Calculated properties

Calculations on RuSi2 (Fm-3m) with r²SCAN yield a DOS at the Fermi level of 0.776 states/eV per atom and an average v_F of 5.675 10⁵ m/s.
Calculations on Sc2GaAlO6 (P-6m2) (at 12 GPa) with RPBE yield a hole eff. mass (directional harmonic avg.) of 1.099 m₀.
With PBE, we obtain for PdAg2ZnAl4 (Amm2) a DOS within ~0.2 eV of E_F of 0.241 states/eV per atom.
With PBE, we obtain for Mg3Cd3Cu2O8 (Pmm2) a formation enthalpy of -1.45 eV/atom.
With PET-OMat-S (machine-learned potential), we obtain for Pt2PdNiSi4 (Pm) an atomic volume of 14.5 Å³/atom.
With Stillinger-Weber (force field), we obtain for Zn8S7Te (P3m1) (-1.2% uniaxial strain along [11-20]) an atomic volume of 21.1 Å³/atom.
Calculations on Y2Sc5GaN8 (P4/mmm) (-1% biaxial strain in the (001) plane) with SevenNet-l3i5 (machine-learned potential) (remark: without LO-TO splitting) yield a highest phonon wavenumber at q = 0 (without LO–TO splitting) of 622 1/cm.
With PBE, we obtain for PtSb (P6_3/mmc) (on the lattice of PtBi) (remark: without LO-TO splitting) a highest phonon wavenumber at q = 0 (without LO–TO splitting) of 154 1/cm.